Computed values

At the r²SCAN level, an iron atom occupying an aluminum lattice site (Fe_Al) in TiSi2-type RuAl2 (1 out of 32) shows a lattice parameter a of 4.704 angstrom, a lattice parameter b of 7.970 angstrom, a unit-cell parameter c of 8.796 angstrom, a doped-site bond distance d_avg, averaged over the 10 nearest neighbours of 2.636 angstrom and a relative change in volume per atom of -0.021 %. At the DFT-LDA level, NbCo2Te3 (P21/m, no. 11) (remark: doubtful: differences from other cells or methods may come from unequal k-meshes, smearings or other settings) shows a spin polarization P close to the Fermi level of -30.23 %. At the GGA-PBEsol level, the (10-10) surface of Ba2PdAu6Si (R-3m, no. 166) (thickness t = 7.6 Å) shows a γ_surf of 0.81 J/m2. At the r²SCAN level, the (11-20) surface of WAlN2 (P3m1, no. 156) (thickness t = 4.5 Å) shows a ⟨dNN⟩ of 1.882 angstrom, a slab thickness between the outermost nuclei of 3.596 angstrom and a smallest interatomic separation of 1.789 angstrom. According to BEEF-vdW, the (010) surface of PtSbSe (Pmn21, no. 31) (thickness t = 20.7 Å) has an electronic density of states near the Fermi level (within about 0.2 eV) of 0.490 states/eV per atom. According to r²SCAN, Cu2SnS3 (dicopper tin trisulfide) (Imm2, no. 44) has a bulk elastic modulus of 75 GPa. At the r2SCAN+D3(BJ) level, a zinc atom occupying a tantalum lattice site (Zn_Ta) (site 1 of 2) in triclinic bismuth tantalate (1 out of 4) shows a total spin moment per cell of 1 μB and a maximum site-projected spin moment of 0.169 μB. According to HSE, the (100) surface of cherepanovite (rhodium monoarsenide) (thickness t = 11.2 Å) (remark: doubtful: it includes the strain energy of another functional's geometry) has a γ_surf of 1.63 J/m2. According to r²SCAN, the (10-10) surface of Nb2Co3Ge (P63/mmc, no. 194) (thickness t = 12.6 Å) has an electronic density of states near the Fermi level (within about 0.2 eV) of 1.078 states/eV per atom. At the r²SCAN level, the (001) surface of Ni2SnAs (Pmmn, no. 59) (thickness t = 13.0 Å) shows an electronic density of states near the Fermi level (within about 0.2 eV) of 0.569 states/eV per atom. According to HSE, a slab model of the (110) surface of ScAuZnAl (with a thickness of about 9 Å) has a calculated band gap of 0.00 eV. At the r²SCAN level, ordered Cu2ZnAl0.5Ga1.5 (Pmm2, no. 25) shows an electronic density of states near the Fermi level (within about 0.4 eV) of 0.251 states/eV per atom and a mixing energy relative to Cu2ZnAl2 and Cu2ZnGa2 in the Pmmn structure of 1.212 meV/atom.